## HfO2 (Pca21), Ta on Hf's site
r²SCAN with HSE06 band edges results
remark: spin-orbit coupling matters here, and is left out; less sure for a partly filled d or f shell; the host's gap may be too narrow; this method missed its lab check
transition level ε(+/0) measured from the VBM: 4.61 eV
transition level ε(+/0) measured down from the CBM: 1.47 eV
transition level ε(0/−) measured from the VBM: 4.95 eV
transition level ε(0/−) measured down from the CBM: 1.14 eV
transition level ε(−/3−) measured from the VBM: 5.21 eV
transition level ε(−/3−) measured down from the CBM: 0.87 eV